ilmenite-type CaSnO3, uniaxial strain ∥ [11-20]: -1% by CAM-B3LYP => lowest zone-center optical phonon frequency (negative if imaginary) 161.0 1/cm
LaAg2 in I4/mmm by DFT-PBEsol => lowest zone-center optical phonon frequency (negative if imaginary) 101.6 1/cm
Zr2GaSb3 in P-4m2 by PET-OMAD-S (machine-learned potential) => lowest zone-center optical phonon frequency (negative if imaginary) 78.16 1/cm
Ni3Pd in Pm-3m, cell parameters taken from Ni3Fe by DFT-r2SCAN => lowest zone-center optical phonon frequency (negative if imaginary) 193.6 1/cm
CaMg2Ag2 in I4/mmm, +2% (100) biaxial strain by DFT-HSE06 => lowest zone-center optical phonon frequency (negative if imaginary) 79.19 1/cm
Lu4Pd3PtBi4 in P-43m by DFT-PBEsol => lowest zone-center optical phonon frequency (negative if imaginary) 76.10 1/cm
MgCuZnCdSe4 in I-4, at p = 6 GPa by PET-OMAD-S (machine-learned potential) => lowest zone-center optical phonon frequency (negative if imaginary) 47.11 1/cm
MgHf2C in R3m by PET-MAD-S 1.6 (machine-learned potential) => lowest zone-center optical phonon frequency (negative if imaginary) 105.5 1/cm
CuHg2GaTe3S in Cm, (001) plane strained biaxially by +3.6%, remaining dimensions unchanged by DFT-r2SCAN => lowest zone-center optical phonon frequency (negative if imaginary) 26.75 1/cm
IrAl5 in Pmmm by DFT-PBEsol => lowest zone-center optical phonon frequency (negative if imaginary) 109.8 1/cm
CrRh in P4/mmm by DFT-PBEsol => lowest zone-center optical phonon frequency (negative if imaginary) 165.2 1/cm
NiPSe in P3m1, cell parameters taken from NiPTe by rVV10 => lowest zone-center optical phonon frequency (negative if imaginary) 120.8 1/cm
PbSn in R-3m, uniaxial strain ∥ [1-100]: -3% by DFT-r2SCAN => lowest zone-center optical phonon frequency (negative if imaginary) 20.06 1/cm
W2ZnO4 in Fd-3m by DFT-HSE06 => lowest zone-center optical phonon frequency (negative if imaginary) -523.9 1/cm
RbK3Na2As2 in P3m1, uniaxial strain ∥ [11-20]: -1% by PET-OMat-S (machine-learned potential) => lowest zone-center optical phonon frequency (negative if imaginary) 47.44 1/cm
Ge4Sn2S4TeSe in Cm, -1% (001) biaxial strain by DFT-PBEsol => lowest zone-center optical phonon frequency (negative if imaginary) 36.19 1/cm
In5AlSb6 in P-4m2 by DFT-r2SCAN => lowest zone-center optical phonon frequency (negative if imaginary) 33.05 1/cm, directionally averaged lattice thermal conductivity κL at 300 K 10.70 W m-1 K-1, lattice contribution to the thermal conductivity normal to the c axis at 300 K 11.84 W m-1 K-1, average lattice thermal conductivity of the isotopically pure crystal at 300 K 10.76 W m-1 K-1
In4AlNSb4 in R3m by PET-MAD-S 1.6 (machine-learned potential) => lowest zone-center optical phonon frequency (negative if imaginary) -217.7 1/cm
Cs2GeP2 in Ibam, -1.2% (100) biaxial strain by DFT-HSE06 => lowest zone-center optical phonon frequency (negative if imaginary) 36.69 1/cm
Cu3In in Pm-3m, cell parameters taken from Ag3In by PET-OMAD-S (machine-learned potential) => lowest zone-center optical phonon frequency (negative if imaginary) -39.11 1/cm
Ca4YScSe6 in C2/m by DFT-PBEsol => lowest zone-center optical phonon frequency (negative if imaginary) 97.60 1/cm
ordered Mg0.6Hg0.4Te in R3m, at p = 1 GPa by DFT-HSE06 => lowest zone-center optical phonon frequency (negative if imaginary) 17.26 1/cm
TaAu6Al in P4/mmm by PET-OMat-S (machine-learned potential) => lowest zone-center optical phonon frequency (negative if imaginary) -45.13 1/cm
zinc-blende BeTe, under +0.75% shear between [110] and [001] by MACE-MPA-0+D3(BJ) (machine-learned potential) => lowest zone-center optical phonon frequency (negative if imaginary) 481.3 1/cm